Calculated properties

gaseous RhCp(C2Me2)(CO), name: (2-butyne)(carbonyl)(cyclopentadienyl)rhodium by ωB97X-D3(BJ) => zero-point energy 4.905 eV
gas-phase dissociation SnMe(NH2)2 → Sn(NH2)2 + CH3 by ωB97M-V//ωB97X-D3(BJ) (remark: not checked against measurements) => bond dissociation energy at 0 K 0.85 eV